{"formula": "SrPdPtGe2", "sg": "P4/nmm", "xc": "r²SCAN", "germanium 4p occupation number per atom": 3.0, "band center ε_4p − EF of occupied Ge states [eV]": -3.32}
{"formula": "Ta3W", "sg": "R-3m", "xc": "r²SCAN", "tantalum 5d occupation number per atom": 4.0, "band center ε_5d − EF of occupied Ta states [eV]": -1.88, "tungsten 5d occupation number per atom": 5.0, "band center ε_5d − EF of occupied W states [eV]": -2.03}
{"formula": "Na3YPu2Te6", "sg": "C2/m", "xc": "r2SCAN+rVV10", "yttrium 4d occupation number per atom": 1.8, "plutonium 6d occupation number per atom": 2.1, "plutonium 5f occupation number per atom": 5.3, "occupied Pu 5f band centre relative to the VBM [eV]": -0.77, "tellurium 5s occupation number per atom": 1.7, "occupied Te 5s band centre relative to the VBM [eV]": -10.45}
{"formula": "Rb2U3WO12", "sg": "C2/m", "xc": "r2SCAN+U", "rubidium 4p occupation number per atom": 6.0, "occupied Rb 4p band centre relative to the VBM [eV]": -10.53, "uranium 6d occupation number per atom": 1.6, "occupied U 6d band centre relative to the VBM [eV]": -3.97, "uranium 5f occupation number per atom": 2.5, "occupied U 5f band centre relative to the VBM [eV]": -1.97}
{"formula": "YbHfP2", "sg": "R-3m", "xc": "r²SCAN", "ytterbium 5d occupation number per atom": 2.0, "ytterbium 4f occupation number per atom": 13.6, "band center ε_4f − EF of occupied Yb states [eV]": -0.31, "hafnium 5d occupation number per atom": 2.8, "phosphorus 3p occupation number per atom": 3.8, "band center ε_3p − EF of occupied P states [eV]": -3.11}
{"formula": "Ti3PdZn2", "sg": "P4mm", "xc": "r²SCAN", "titanium 3d occupation number per atom": 3.0, "band center ε_3d − EF of occupied Ti states [eV]": -1.45, "palladium 4d occupation number per atom": 9.3, "band center ε_4d − EF of occupied Pd states [eV]": -3.84, "zinc 3d occupation number per atom": 9.9, "band center ε_3d − EF of occupied Zn states [eV]": -7.37}
{"formula": "La3SbP", "sg": "Pnma", "xc": "r2SCAN+rVV10", "antimony 5p occupation number per atom": 3.7, "band center ε_5p − EF of occupied Sb states [eV]": -2.54, "phosphorus 3p occupation number per atom": 3.6, "band center ε_3p − EF of occupied P states [eV]": -2.86}
{"formula": "C18H17NO2S", "sg": "P2_1", "xc": "r2SCAN+rVV10", "nitrogen 2p occupation number per atom": 3.5, "occupied N 2p band centre relative to the VBM [eV]": -6.61, "sulfur 3p occupation number per atom": 4.0, "occupied S 3p band centre relative to the VBM [eV]": -2.91}
{"formula": "YThPd2", "sg": "Amm2", "xc": "r²SCAN", "palladium 4d occupation number per atom": 9.2, "band center ε_4d − EF of occupied Pd states [eV]": -3.74}
{"formula": "Cu3SbS2", "sg": "C2/m", "xc": "r²SCAN", "sulfur 3p occupation number per atom": 4.9, "band center ε_3p − EF of occupied S states [eV]": -3.94}
{"formula": "ZrTiBi", "sg": "I4/mmm", "xc": "r²SCAN", "bismuth 6p occupation number per atom": 3.7, "band center ε_6p − EF of occupied Bi states [eV]": -3.90}
{"formula": "V6NiAu", "sg": "Pm-3", "xc": "r²SCAN", "vanadium 3d occupation number per atom": 4.0, "band center ε_3d − EF of occupied V states [eV]": -1.69, "nickel 3d occupation number per atom": 8.7, "band center ε_3d − EF of occupied Ni states [eV]": -2.50, "gold 5d occupation number per atom": 9.4, "band center ε_5d − EF of occupied Au states [eV]": -6.36}
{"formula": "ZrAu4In", "sg": "Cmmm", "xc": "r²SCAN", "zirconium 4d occupation number per atom": 3.1, "band center ε_4d − EF of occupied Zr states [eV]": -3.20, "gold 5d occupation number per atom": 9.6, "band center ε_5d − EF of occupied Au states [eV]": -5.32, "indium 5s occupation number per atom": 1.3, "band center ε_5s − EF of occupied In states [eV]": -6.89}
{"formula": "Ta2Nb3Ru2", "sg": "C2/m", "xc": "r²SCAN", "tantalum 5d occupation number per atom": 3.8, "band center ε_5d − EF of occupied Ta states [eV]": -2.80, "niobium 4d occupation number per atom": 4.2, "band center ε_4d − EF of occupied Nb states [eV]": -2.38, "ruthenium 4d occupation number per atom": 7.2, "band center ε_4d − EF of occupied Ru states [eV]": -3.25}
{"formula": "Y2Mn2C3", "sg": "C2/m", "xc": "r²SCAN", "yttrium 4d occupation number per atom": 2.0, "manganese 3d occupation number per atom": 5.7, "band center ε_3d − EF of occupied Mn states [eV]": -2.80, "carbon 2p occupation number per atom": 3.3, "band center ε_2p − EF of occupied C states [eV]": -3.67}
{"formula": "ZnSnTeO6", "sg": "P-31c", "xc": "r²SCAN", "zinc 3d occupation number per atom": 9.9, "occupied Zn 3d band centre relative to the VBM [eV]": -3.90, "tin 5s occupation number per atom": 0.6, "occupied Sn 5s band centre relative to the VBM [eV]": -7.09, "tin 5p occupation number per atom": 0.9, "occupied Sn 5p band centre relative to the VBM [eV]": -4.67}